First-principles data

r2SCAN+rVV10 predicts that trigonal SrPbHg2O2S2 (P3m1, #156) has a softest optical mode frequency at q = 0 (negative if unstable) of 14.58 1/cm.

PET-OMAD-S (machine-learned potential) predicts that tetragonal CsKPdH2 (I4mm, #107) has a softest optical mode frequency at q = 0 (negative if unstable) of 26.72 1/cm.

r2SCAN+D3(BJ)-ATM predicts that hexagonal Ba4Ta2O9 (P6_3/m, #176) has a softest optical mode frequency at q = 0 (negative if unstable) of 37.84 1/cm, a one-third of the trace of the high-frequency dielectric tensor of 3.650, a polarization-averaged long-wavelength refractive index of 1.910 and a refractive index difference ne − no of -0.102.

DFT-PBEsol predicts that monoclinic CdHg2S2Se (C2, #5) has a softest optical mode frequency at q = 0 (negative if unstable) of 31.28 1/cm.

r2SCAN+D3(BJ) gives SbNS2F6 (C2/m) (at 1 GPa) a softest optical mode frequency at q = 0 (negative if unstable) of 65.74 1/cm.

DFT-r2SCAN predicts that tetragonal Ga5SbAs4 (I-4, #82) has a softest optical mode frequency at q = 0 (negative if unstable) of 85.46 1/cm.

PET-MAD-S 1.6 (machine-learned potential) gives CaSrF2 (R-3m) a softest optical mode frequency at q = 0 (negative if unstable) of 104.7 1/cm.

PET-OMAD-S (machine-learned potential) gives cubic NaCaCdAs (F-43m, #216) a softest optical mode frequency at q = 0 (negative if unstable) of 72.81 1/cm.

PET-OMat-S (machine-learned potential) predicts that tetragonal GaB2N2P (I-4m2, #119) has a softest optical mode frequency at q = 0 (negative if unstable) of 216.9 1/cm.

PET-OMAD-S (machine-learned potential) gives tetragonal BaLa2Hg3 (P4/mmm, #123) a softest optical mode frequency at q = 0 (negative if unstable) of 36.17 1/cm.

DFT-PBEsol predicts that In2BP3 (I-4m2) (-1.5% uniaxial strain along [001]) has a softest optical mode frequency at q = 0 (negative if unstable) of 50.49 1/cm, a directionally averaged lattice thermal conductivity κL at room temperature of 11.15 W m-1 K-1, a lattice thermal conductivity perpendicular to the c axis at room temperature of 12.63 W m-1 K-1 and a direction-averaged lattice contribution to the thermal conductivity at room temperature with every element isotopically pure of 11.20 W m-1 K-1.

DFT-r2SCAN gives In3SbS2 (Immm) (at 0.5 GPa) a softest optical mode frequency at q = 0 (negative if unstable) of -55.81 1/cm.

DFT-PBEsol predicts that SnSi2Ge3 (Imm2) has a softest optical mode frequency at q = 0 (negative if unstable) of 64.21 1/cm, a directionally averaged lattice thermal conductivity κL at room temperature of 26.86 W m-1 K-1 and a direction-averaged lattice contribution to the thermal conductivity at room temperature with every element isotopically pure of 31.13 W m-1 K-1.

DFT-PBEsol gives monoclinic Co2Fe3 (C2/m, #12) (+2.4% biaxial strain in the (001) plane, other dimensions held) a softest optical mode frequency at q = 0 (negative if unstable) of 145.2 1/cm.

DFT-PBEsol predicts that Mg2Zn3S5 (R3m) has a softest optical mode frequency at q = 0 (negative if unstable) of 45.32 1/cm, a directionally averaged lattice thermal conductivity κL at room temperature of 14.26 W m-1 K-1, a lattice thermal conductivity perpendicular to the c axis at room temperature of 16.84 W m-1 K-1, a phonon thermal conductivity along the c-axis at room temperature of 9.090 W m-1 K-1 and a direction-averaged lattice contribution to the thermal conductivity at room temperature with every element isotopically pure of 14.93 W m-1 K-1.

GFN1-xTB (tight binding) gives cubic Pt7Sn (Fm-3m, #225) a softest optical mode frequency at q = 0 (negative if unstable) of 66.68 1/cm.

optPBE-vdW gives orthorhombic GaAlB2Sb4 (Pmm2, #25) (+3% biaxial strain in the (001) plane) a softest optical mode frequency at q = 0 (negative if unstable) of 63.61 1/cm.

DFT-PBEsol predicts that SrCdO2 (P3121) (on the lattice of SrZnO2) has a softest optical mode frequency at q = 0 (negative if unstable) of -76.36 1/cm, a one-third of the trace of the high-frequency dielectric tensor of 4.668, a polarization-averaged long-wavelength refractive index of 2.160 and a refractive index difference ne − no of -0.002.

PET-OMat-S (machine-learned potential) predicts that tetragonal TaCuAg (P4/nmm, #129) has a softest optical mode frequency at q = 0 (negative if unstable) of 48.12 1/cm.

DFT-PBEsol gives trigonal EuMn2P2 (P-3m1, #164) a softest optical mode frequency at q = 0 (negative if unstable) of 140.7 1/cm.

DFT-PBEsol gives tetragonal MgZnO2 (P-4m2, #115) (at 4.5 GPa) a softest optical mode frequency at q = 0 (negative if unstable) of 178.4 1/cm, a directionally averaged lattice thermal conductivity κL at room temperature of 42.39 W m-1 K-1, a lattice thermal conductivity perpendicular to the c axis at room temperature of 46.33 W m-1 K-1, a phonon thermal conductivity along the c-axis at room temperature of 34.52 W m-1 K-1 and a direction-averaged lattice contribution to the thermal conductivity at room temperature with every element isotopically pure of 46.55 W m-1 K-1.

PET-OMat-S (machine-learned potential) gives tetragonal AlHfZn (I4mm, #107) a softest optical mode frequency at q = 0 (negative if unstable) of 119.6 1/cm.

DFT-r2SCAN gives triclinic Cd2SnPbGe2P2As2 (P1, #1) (-0.8% biaxial strain in the (100) plane) a softest optical mode frequency at q = 0 (negative if unstable) of 36.26 1/cm.

DFT-PBEsol predicts that tetragonal YRuSi (P4/nmm, #129) (on the lattice of YFeSi) has a softest optical mode frequency at q = 0 (negative if unstable) of 148.3 1/cm.